DFT results

Rb2Li2ZrS4 (space group C222), C222 order with 50% unlike pairs by r²SCAN → calculated band gap 3.38 eV
Mn$_6$Fe$_5$Ge (space group Immm) by r²SCAN → density 6.990 g/cm³, mean distance to the nearest neighbour 2.596 Å, lattice constant a 3.809 Å, lattice constant b 7.408 Å, lattice constant c 11.47 Å, mean distance from the Mn site to its 12 nearest neighbours 2.674 Å
PdNa$_2$Cl$_6$ (space group R$\bar{3}$) by r2SCAN+D3(BJ) → elastic constant C33 25.48 GPa, elastic constant C44 11.04 GPa, Poisson's ratio (Hill average) 0.282
C$_3$H$_6$MoN$_2$O$_6$ (space group P2$_1$/m) by GW (G0W0@r2SCAN) → calculated band gap 5.48 eV
C$_6$Al$_2$Cl$_{10}$N$_2$Se$_4$ (space group P$\bar{1}$) by r2SCAN+D3(BJ) → energy of formation -0.60 eV per atom
CdKPS$_4$ (space group I$\bar{4}$) by PBEsol → energy of formation -0.61 eV per atom
GaAlSb2 (space group P3m1) by HISS → calculated band gap 1.16 eV
α-CO (space group P213), at 1 GPa by r2SCAN+D3(BJ) → volume 17.2 Å³ per atom
GeCl$_2$F$_2$ (space group Fdd2) by HSE06+D3(BJ) → calculated band gap 6.17 eV
PdYGeSi (space group Cmcm), +1% biaxial strain in the (010) plane by r²SCAN → calculated band gap 0.00 eV
Hg$_4$SSe$_2$Te (space group R3m), -1.5% biaxial strain in the (10-10) plane by SevenNet-0 (machine-learned potential) → energy relative to the unstrained cell 1.956 meV/atom, mean in-plane stress, positive in tension -0.669 GPa
CaPb$_4$Te$_5$ (space group R$\bar{3}$m) by SCAN → hole mass (harmonic mean over directions) 0.147 m_e
CoCr$_8$ (space group I4/mmm), +2.4% uniaxial strain along [100] by MEAM (force field) → energy relative to the unstrained cell 4.240 meV/atom, uniaxial stress, positive in tension 4.597 GPa
C$_{28}$H$_{22}$O$_2$S$_4$ (space group P2$_1$/c), at 0.5 GPa by LDA → mean electron mass 2.57 electron masses
Co2Rh3Al3 (space group P4/mmm) by SOGGA → density of states within about 0.2 eV of the Fermi level 0.858 states/eV per atom, spin polarisation near the Fermi level -63.99 %, largest spin moment on one atom 1.391 μB
CuIn3 (space group P3m1) by r²SCAN → density of states within about 0.4 eV of the Fermi level 0.399 states/eV per atom